Calculated properties

| crystal | symmetry | method | formation energy per atom [eV per atom] |
|---|---|---|---|
| Fe₃Co₂Pt₄Ni₃ | P2/m, no. 10 | DFT (PBEsol) | -0.15 |